According to r2SCAN+rVV10, a free-standing ZrO2 slab (parent phase: polar orthorhombic Pca21, orientation: (011), cation layers: 8) (polar c axis, 1 × (3 O → 2 N) per 38 Å² cell on each surface) (remark: not checked against measurements; it may have no barrier to the lower form; only metastable) has an effective coordination number in cation layer 1 (counted from the polarization's positive face) of 4.8, an effective coordination number in cation layer 2 (counted from the polarization's positive face) of 6.5, an effective coordination number in cation layer 3 (counted from the polarization's positive face) of 6.4, an effective coordination number in cation layer 4 (counted from the polarization's positive face) of 6.4, an effective coordination number in cation layer 5 (counted from the polarization's positive face) of 6.4 and an effective coordination number in cation layer 6 (counted from the polarization's positive face) of 6.4.
At the rev-vdW-DF2 level, a homoepitaxial W adatom layer on W(110) (supercell area of 1.14 nm²) (remark: not checked against measurements; at best metastable in rev-vdW-DF2; a forced packing, past saturation) shows a mean formation energy per adsorbate (14.9 per nm², against W(s)) of 0.31 eV.